Calculated properties

Calculations on the etch step (*Si)3SiF + HF(g) → (*Si)2SiF2 + *SiH (HF breaking the Si-Si back bond) on Si(111):F with one F per top Si (1.15 nm² cell) with transition-state theory on RPBE//r²SCAN+rVV10 (remark: r2SCAN+rVV10 missed its lab check on barriers) yield a base-10 logarithm of the forward rate per unoccupied site in s⁻¹, from the gas at 1 Torr, 25 °C of -28.4, a base-10 logarithm of the forward rate per unoccupied site in s⁻¹, from the gas at 1 Torr, 250 °C of -15.0 and a base-10 logarithm of the forward rate per unoccupied site in s⁻¹, from the gas at 1 Torr, 600 °C of -7.7. Calculations on the reaction O-Hf(NEt2)3* + H2S → O-Hf(NEt2)2(SH)* + HNEt2 (co-reactant's ligand exchange; following O-H* + Hf(NEt2)4 → O-Hf(NEt2)3* + HNEt2; the grafted Hf is bonded to one O and one OH of the surface) on α-cristobalite SiO₂(101) terminated by 4.9 non-geminal single silanol groups per nm² (1.63 nm² cell) with transition-state theory on ωB97M-V//r²SCAN+rVV10 (remark: r2SCAN+rVV10 missed its lab check on barriers; a higher saddle may lie on the way; a lower path may exist) yield a log10 of the rate in s⁻¹ per unoccupied site for gas-phase reactant at 1 Torr crossing the barrier at 100 °C of -4.5, a log10 of the rate in s⁻¹ per unoccupied site for gas-phase reactant at 1 Torr crossing the barrier at 200 °C of -3.0, a log10 of the rate in s⁻¹ per unoccupied site for gas-phase reactant at 1 Torr crossing the barrier at 300 °C of -1.9, a log10 of the rate in s⁻¹ per unoccupied site for gas-phase reactant at 1 Torr crossing the barrier at 400 °C of -1.2, a common logarithm of the rate constant in s⁻¹ for the adsorbed reactant to cross the barrier at 100 °C of 0.5 and a common logarithm of the rate constant in s⁻¹ for the adsorbed reactant to cross the barrier at 200 °C of 3.1.